Computed values

We ran DFT-r2SCAN on Pb5SrTe6 (C2/m, #12) (+1.5% isotropic strain within the (001) plane) and found that its volume is 36.0 Å³ per atom.